Computed values

| Formula | Case | Functional | Remark | Gibbs energy of the product complex relative to the separated reactants (25 °C) [kJ/mol] |
|---|---|---|---|---|
| neutral hydrolysis of the Si–C bond of the SiC or SiCO model cluster SiF3-CH(SiH3)2 in water | associative pathway in pure water, 3 extra explicit H2O | ωB97M-V/SMD//B3LYP-D4 | this method missed its lab check; a structure keeps a stray imaginary mode | -56.7 |
| aqueous-phase scission of the germanium–silicon bond in GeH(OH)2-SiH3 (a molecular model for SiGe) by the NH2O⁻ ion | 3 additional explicit water molecules, 1 M etchant, associative mechanism | r²SCAN-D4/SMD//B3LYP-D4 | this method missed its lab check | -22.2 |